DFT results

RPBE//r2SCAN+rVV10 predicts that the reaction Al(tfac)2* + F* + Htfac(g) → Al(tfac)3* + HF(g) (tfac = trifluoroacetylacetonate) at a top Al atom (originally bonded to 5 F) on five-coordinate site of α-AlF3(01-12) (1.92 nm^2 surface supercell) (remark: not checked against measurements; a state may be metastable; crowded by its periodic images) has a reaction energy ΔE for taking up the ligand of 1.22 eV.